{"compound": "MoSTe", "space_group": "R3m", "system": "+1% biaxial strain in the (0001) plane", "method": "evGW0@r2SCAN", "computed smallest direct gap [eV]": 1.780}
{"compound": "magnesium metavanadate", "space_group": "C2/m, monoclinic", "system": "pressure: 4 GPa", "method": "DD-r2SCANH", "computed smallest direct gap [eV]": 4.299}
{"compound": "BiCdRbBr3Cl3", "space_group": "P1, triclinic", "method": "SOGGA", "computed smallest direct gap [eV]": 3.700}
{"compound": "full-Heusler Ru2TiGe", "method": "r2SCAN", "remark": "doubtful: the gap is so narrow that the bands may be crossed or inverted", "computed smallest direct gap [eV]": 0.398}
{"compound": "VAu3Te4", "space_group": "P-43m, cubic", "system": "keeping the Ag3VTe4 lattice", "method": "PBEsol", "computed smallest direct gap [eV]": 0.659}
{"compound": "Cs3F2I", "space_group": "P-3m1, trigonal", "method": "HISS", "computed smallest direct gap [eV]": 4.671}
{"compound": "CaRbCsClI3", "space_group": "Imm2, orthorhombic", "method": "HSE06", "computed smallest direct gap [eV]": 4.996}
{"compound": "InGa2AlAs4", "space_group": "I-42m", "method": "HSE06", "computed smallest direct gap [eV]": 1.302}